First-principles data

Compound	Space group	Theory	Remark	Result
AsN4S4F5	P21/m	r2SCAN+rVV10	-	distance to the convex hull 271 meV/atom; cohesive energy 3.52 eV atom⁻¹; density 2.74 g/cm^3
Ca2MnTaO6	P21/m	r2SCAN+U	-	bulk modulus B 159 GPa
MnNi9Sb2	P4/mmm	r2SCAN meta-GGA	-	d_NN(Mn–Ni) 2.51 angstrom; closest Ni–Ni contact distance 2.51 angstrom; d_NN(Ni–Sb) 2.59 angstrom
NaBaAgGeS4	I-4	r2SCAN shifted to the HSE06 gap	-	static index of refraction (electronic only) 2.22; high-frequency relative permittivity 4.94; n at 589 nm 2.33; double refraction at long wavelengths 0.075; birefringence Δn at 589 nm 0.089; direct absorption edge (α = 1 μm⁻¹) 3.34 eV
Sc2Au2Sn	P4/mbm	r2SCAN meta-GGA	-	avg. Bader vol. (Sc) 11.2 Å³; avg. Bader vol. (Au) 26.4 Å³; avg. Bader vol. (Sn) 26.7 Å³
La3Y12Sc	P4/mmm	r2SCAN meta-GGA	-	maximum spin moment within an atomic sphere 0.86 μ_B
ScFe2Ga2C	P4/mmm	r2SCAN meta-GGA	metallic, and in good metals electrons carry most of the heat	B/G 1.79; longitudinal sound velocity 5.95 km s⁻¹; transverse speed of sound 3.37 km s⁻¹; average sound velocity 3.74 km s⁻¹; T_D 470 K; theoretical minimum κ_L 1.3 W/mK
ScPtZn4	Pmma	r2SCAN meta-GGA	-	imaginary part of the dielectric constant due to interband transitions at 3 eV 12; imaginary part of the dielectric constant due to interband transitions at 5 eV 7.4
BaMg2CrN4	Pmn21	r2SCAN shifted to the HSE06 gap	-	n (E ∥ a, λ = 589 nm) 2.72; refractive index along the b axis at 589 nm 2.67; c-axis refractive index at 589 nm 2.70
Ni3Mn3S8	R-3m	r2SCAN meta-GGA	-	Fermi-level DOS projected onto Ni 3d orbitals (per eV per Ni atom) 0.73; Fermi-level DOS projected onto Mn 3d orbitals (per eV per Mn atom) 0.27; Fermi-level DOS projected onto S 3p orbitals (per eV per S atom) 0.30
C10H16B2N2O2	C2/c	r2SCAN+rVV10	-	occupation n_2p per C atom 2.9; occupied C 2p band center relative to the valence band maximum -5.39 eV; occupation n_1s per H atom 0.7; occupied H 1s band center relative to the valence band maximum -5.75 eV; occupation n_2p per B atom 1.7; occupied B 2p band center relative to the valence band maximum -4.32 eV
SbP3O9	Cc	r2SCAN meta-GGA	-	pressure coefficient of the band gap dE_g/dP 15.7 meV/GPa; calculated band gap volume deformation potential -0.66 eV; calculated change in the smallest direct energy gap per unit volumetric strain -0.95 eV; hydrostatic bulk modulus 42.0 GPa